compound, space group, system, method, remark, result
YCu4Zn2, "I4/mmm, No. 139", "(100) facet, d_slab = 6.4 Å", DFT-r2SCAN, -, density of states within about 0.2 eV of the Fermi energy 0.428 states/eV per atom
Mn3Co2, -, "film, in (001) orientation,, film thickness ca. 9 Å, Miller–Bravais indices {11-21} in the underlying hexagonal lattice", BEEF-vdW, doubtful, density of states within about 0.2 eV of the Fermi energy 1.320 states/eV per atom; spin polarization near E_F -7.64 %; largest atomic spin magnetic moment 3.352 Bohr magnetons
ScAlGe, "P4/nmm, No. 129", "(100) facet, d_slab = 11.6 Å", DFT (LDA), -, density of states within about 0.2 eV of the Fermi energy 0.567 states/eV per atom
UPTe, I4/mmm, "(100) surface, 8.0 Å film", DFT-PBEsol, -, density of states within about 0.2 eV of the Fermi energy 1.679 states/eV per atom; spin polarization near E_F 62.76 %; largest atomic spin magnetic moment 1.452 Bohr magnetons
TiTaCo2, P4/mmm, "(110) surface, 6.0 Å film", DFT-HSE06, -, density of states within about 0.2 eV of the Fermi energy 0.633 states/eV per atom
GaSnTe, "R-3m, No. 166", "free-standing 2D crystal, 1 ML", r2SCAN+rVV10, -, density of states within about 0.2 eV of the Fermi energy 0.045 states/eV per atom
Fe5Pt4Pd, "P2/m, No. 10", "(110) facet, d_slab = 6.9 Å", DFT-r2SCAN, -, density of states within about 0.2 eV of the Fermi energy 0.685 states/eV per atom; spin polarization near E_F -61.27 %; largest atomic spin magnetic moment 3.411 Bohr magnetons
Ti5Mn4Cu, "P4/mmm, No. 123", -, SOGGA, "doubtful: the run may have ended in a false, metastable or unconverged electronic or spin state", density of states within about 0.2 eV of the Fermi energy 1.171 states/eV per atom; largest atomic spin magnetic moment 0.000 Bohr magnetons